{"compound": "magnesium aluminate spinel", "space_group": "Fd-3m, No. 227", "system": "substitutional Ca on the Mg site (Ca_Mg)", "method": "r2SCAN", "Bader charge of the Ca atom in charge state 0 [e]": 1.55}